Calculated properties

PET-OMat-S (machine-learned potential) gives MnFeCo3Ni3 (Pmm2) a bulk modulus K of 171 GPa.

LAK predicts that ordered W0.75Mo0.25Se2 (#63) (remark: doubtful: it includes the strain energy of another functional's geometry) has a ΔE vs. Pmm2 order of -0.563 meV per atom.

PBEsol gives BrClCs2I4Sn (#107) (remark: doubtful: the gap is so narrow that the bands may be inverted) an electron effective mass m* of 0.25 mₑ.

PBEsol predicts that a freestanding sheet of indium(III) chloride has an E_vac − E_CBM of 4.17 eV.

LDA gives Mo2PtAg (Pmm2) a lattice parameter a of 2.697 angstrom, a unit-cell parameter b of 4.485 angstrom, a c-axis lattice parameter of 4.958 angstrom, a D_calc of 13.70 g cm⁻³, a mean nearest-neighbour distance of 2.697 angstrom and a d_min(Ag–first shell) of 2.697 angstrom.

In the lab, unstrained TiO2 (rutile, P42/mnm) shows a band gap of 3.0 eV. PBE predicts that rutile TiO2 (P42/mnm) (-1.6% uniaxial strain along [001]) has a calculated band gap Eg of 1.87 eV.

GFN1-xTB (tight binding) predicts that beta-silicon nitride has a ΔE (vs. Fd-3m phase) of -68.29 meV per atom.

PBEsol gives ordered Sn1.5Si1.5P4 (#174) a lattice parameter a of 10.15 angstrom, a c-axis lattice parameter of 3.859 angstrom, a D_calc of 3.315 g cm⁻³, a mean nearest-neighbour distance of 2.333 angstrom, a d_min(Si–first shell) of 2.238 angstrom and a longest Si bond length in the first coordination shell of 2.308 angstrom.